DFT results

formula	space group	case	functional	result
tetragonal CoFe4SiB2	I4/mcm	(310)-oriented surface	r2SCAN	electron work function 4.61 eV
cubic Cr2MgS4	Fd-3m	-	Boltzmann equation in r2SCAN	fractional contribution of intermode tunnelling to κ_ph at T = 300 K from the phonon Boltzmann equation in r2SCAN 1.86 %; average frequency-normalised phonon linewidth at 300 K (Boltzmann transport, r2SCAN) 0.43 %